Calculated properties

DFT-HSE06 gives Pd on C's site in C [Fd-3m] (charge +1, spin 1/2, about C3v symmetry, nucleus: C with 3 C at 1.49 Å and 1 Pd at 1.86 Å, with the most spin) an isotropic ¹³C hyperfine coupling a of 67.7 MHz, an axial ¹³C hyperfine coupling b (A∥ = a + 2b) of 55.2 MHz, a net spin on the atom (in its Voronoi cell) of 0.433 electrons, a net s spin on the atom (in its PAW sphere) of 0.019 electrons and a net p spin on the atom (in its PAW sphere) of 0.294 electrons.
DD-PBE0 on HSE06 geometries gives substitutional Ag on the Si site in 4H-SiC (4H polytype, charge 0, spin 3/2, on the hexagonal site of Si, about C3v symmetry, nucleus: C with 4 Si at 1.88 Å, 4.77 Å from the atom with the most spin, mean of 6 alike) an isotropic ¹³C hyperfine coupling a of 4.09 MHz, an axial ¹³C hyperfine coupling b (A∥ = a + 2b) of 1.23 MHz and a net spin on the atom (in its Voronoi cell) of 0.033 electrons.